r²SCAN gives a Co3InSnS2(0001) slab in R-3m, no. 166 (In termination above S) an electron work function of 4.9 eV. r²SCAN predicts that a EuTl3(110) slab in Pm-3m, no. 221 (half a plane of Tl termination above EuTl) has an electron work function of 3.6 eV. r²SCAN predicts that the (001) surface of Ba2YbCu3O7 in Pmmm (ending in Cu over 2 O) has an electron work function of 5.7 eV. r²SCAN predicts that a Ba2Mg3Si4(001) slab in C2/m, no. 12 (Si termination above Ba) has an electron work function of 3.3 eV. r²SCAN predicts that a Zr2Ag(103) slab in I4/mmm, no. 139 (Zr2Ag termination above Zr2Ag) has an electron work function of 3.9 eV. r²SCAN gives the (0001) surface of LaPd5 in P6/mmm (ending in LaPd2 over 3 Pd) an electron work function of 4.0 eV. r²SCAN predicts that an Y2RuPt(001) slab in P4/mmm, no. 123 (Y termination above Ru) has an electron work function of 3.0 eV. r²SCAN predicts that a NP-LaPdSn(001) slab (La termination above PdSn) has an electron work function of 3.0 eV. r²SCAN predicts that a FeN2(010) slab in Pnnm, no. 58 (N termination above Fe) has an electron work function of 4.3 eV. r²SCAN predicts that the (100) surface of W3Fe3N in Fd-3m (ending in N (out of Fe2N2) over 2 Fe) has an electron work function of 4.5 eV. r²SCAN gives a ZrTiBi(001) slab in I4/mmm, no. 139 (Zr termination above Bi) an electron work function of 3.2 eV. r²SCAN predicts that the (100) surface of YPt3B in P4mm (ending in Pt2B over YPt) has an electron work function of 5.2 eV. r²SCAN predicts that a Heusler TbAg2In(111) slab (half a plane of In termination above Ag) has an electron work function of 4.4 eV. r²SCAN gives the (100) surface of Mg2CoIr5B2 in P4/mbm (ending in B over Ir) an electron work function of 5.3 eV. r²SCAN predicts that a TiW(001) slab in Pmmn, no. 59 (Ti termination above Ti) has an electron work function of 4.3 eV. r2SCAN+rVV10 gives a NaCl-type ThSb(110) slab (ThSb termination above ThSb) an electron work function of 3.4 eV. r²SCAN gives a LaRhC2(001) slab in P41, no. 76 (half a plane of La termination above C) an electron work function of 2.3 eV. r²SCAN gives a La2ZnRhO6(11-3) slab in P21/c, no. 14 (O termination above 3 O) an electron work function of 4.9 eV. r²SCAN gives a TiIrP(100) slab in Pnma, no. 62 (Ti termination above Ir) an electron work function of 3.3 eV. r²SCAN gives a MnGa3(111) slab in P42/mnm, no. 136 (2 Ga termination above Mn) an electron work function of 4.4 eV. r²SCAN gives the (101) surface of Ba3Al2SnSi in Imm2 (ending in Ba over Si) an electron work function of 2.1 eV. r²SCAN gives a MnFeGa(110) slab in I4mm, no. 107 (MnFeGa termination above MnFeGa) an electron work function of 4.7 eV. r²SCAN predicts that a Sr5Pd2In(110) slab in I4/mcm, no. 140 (Pd termination above 2 Sr) has an electron work function of 3.0 eV. r²SCAN predicts that a NbIr(100) slab in Pmma, no. 51 (NbIr termination above NbIr) has an electron work function of 4.2 eV.